Compound; Space group; Case; Functional; Result
dimagnesium titanate; #55; -; HSE06; "theoretical Eg^dir 4.292 eV; E − E(Fd-3m) 62.94 meV/atom"
FePdCu2; P4mm; -2% uniaxial strain along [100]; MGGAC; magnetic moment 0.8 μB/atom